Computed values

| compound | symmetry | method | remark | E$_{f}$ [eV/atom] |
|---|---|---|---|---|
| Ag$_{2}$ZrTeO$_{6}$ | R3 | DFT-LDA | doubtful: it includes the strain energy of another functional's geometry | -1.65 |
| SrCa | R-3m | r²SCAN | - | 0.03 |
| Hf$_{3}$GeO$_{8}$ | Pmmm | r²SCAN | - | -3.20 |
| KNbTe$_{2}$ | P6$_{3}$/mmc | PET-OMat-S+D3(BJ) (machine-learned potential) | - | -0.68 |
| NaLiCdO$_{2}$ | C2/m | r²SCAN | - | -1.50 |
| In$_{4}$Al$_{3}$N$_{2}$Sb$_{5}$ | R3m | GGA-PBEsol | - | 0.15 |
| ZrNiSi | Imma | SevenNet-l3i5 (machine-learned potential) | - | -0.75 |
| Co$_{2}$AuSi$_{2}$ | P4/mbm | DFT-LDA | doubtful: it includes the strain energy of another functional's geometry | -0.42 |
| LaNb$_{2}$Ru$_{3}$ | P4/mmm | SevenNet-0 (machine-learned potential) | - | -0.30 |
| HfTaCu | P4/mmm | r²SCAN | - | 0.04 |
| Sr$_{3}$Sc$_{2}$O$_{5}$S | P4/mmm | DFT-LDA | doubtful: it includes the strain energy of another functional's geometry | -3.33 |
| Ti$_{5}$NbRh$_{2}$ | P-4m2 | r2SCAN-L | - | -0.39 |
| LaPtSiN | P4/nmm | r2SCAN+SOC | - | -1.36 |
| Zr$_{2}$Ir | I4/mcm | AM05 | - | -0.65 |
| MoW$_{2}$Mn$_{6}$Pt$_{3}$ | C2/m | SOGGA11 | doubtful: it includes the strain energy of another functional's geometry | -0.16 |
| Au2GaBS4 | I-4 | RPA@r2SCAN | - | -0.36 |